First-principles data

With DFT (r2SCAN), we obtain for Cd4HgSe2Te3 (Cm) a lattice parameter a of 7.835 Å, a cell length b of 4.524 Å and a c-axis length of 18.62 Å.
Calculations on niobium replacing tantalum (NbTa) in orthorhombic hafnium tantalum molybdenum silicide (Hf2TaMoSi2) (No. 26) (substitution level 1/4) with DFT (r2SCAN) yield a substitution energy of -0.03 eV.
With DFT (PBEsol), we obtain for monoclinic AlSr2GeP (No. 11) a formation enthalpy of -0.72 eV/atom.
Calculations on a sheet of rhombohedral LaH2Cl (No. 166) (1 layer thick) with rVV10 yield an EA of 4.12 eV.